Density, by material and method

PuGe2 (I41/amd). Experiment gives 10.98 g/cm³ (ThSi2 type, X-ray) and 10.6 g/cm³ (theoretical). Calculations give 9.86 g/cm³ with DFT (r2SCAN).

Na2SrAl4Si4O16 (Iba2). Experiment gives 2.943 g/cm³ (stronalsite, minor Ba present, X-ray cell) and 2.95 g/cm³ (stronalsite, minor Ba present, specific gravity). Calculations give 2.91 g/cm³ with DFT (r2SCAN).

Li2SiO3 (Cmc21). Measurements give 2.48 g/cm³, 2.52 g/cm³, 2530 kg/m³, or 2.53 g/cm³ (298 K, theoretical density) and 2.54 g/cm³ (single crystal). Calculations give 2.6 g/cm³ with r2SCAN0, 2.58 g/cm³ with r2SCAN+D4, 2.534 g/cm³ with DFT (PBEsol), 2.55 g/cm³ with DFT (r2SCAN), 2.54 g/cm³ with PBE0, 2.54 g/cm³ with hybrid DFT (HSE06), 2.46 g/cm³ with DFT (PBE) and 2.646 g/cm³ with DFT (LDA).

Sr2UO5 (P21/c). Measurements give 6.08 g/cm³ (294.65 K). Calculations give 6.3 g/cm³ with DFT (r2SCAN).